DFT (PBEsol) predicts that Hg$_2$Mg$_6$S$_7$Se [P3m1] (on the lattice of Hg2Cd6S7Se) has a calculated band gap of 1.0 eV. vdW-DF predicts that NbVN$_2$ [Imm2] has a calculated band gap of 0.0 eV. DFT (PBEsol) gives HfAl$_2$F$_8$ [C2/m] (-2% biaxial strain in the (010) plane) a calculated band gap of 2.6 eV. GW (G₀W₀@PBEsol) gives GaNbF$_8$ [Amm2] (on the lattice of InNbF8) a calculated band gap of 7.4 eV. DFT-LDA gives ordered Hf$_{1.5}$Ti$_{0.5}$Ni$_3$ [Amm2] a calculated band gap of 0.0 eV. HSE12 gives PbSbSe2I [C2/m] (at 6 GPa) a calculated band gap of 1.4 eV. MS2 predicts that Y$_3$Sc$_3$RhPbSi [P-6] (-2.4% biaxial strain in the (0001) plane) has a calculated band gap of 0.0 eV. rMS-RPBEl gives Mo$_3$Pd$_2$ [I4/mmm] a calculated band gap of 0.0 eV.